A Ca atom occupying a Ga lattice site paired with a S atom occupying a N lattice site (Ca_{Ga}–S_{N}) in wurtzite GaN (charge 0, C3v symmetry) was studied in r2SCAN meta-GGA, where its interatomic distance d_S–Ga from the defect S, averaged over 3 adjacent Ga atoms equals 2.223 angstrom and its net spin magnetic moment equals 0 Bohr magnetons.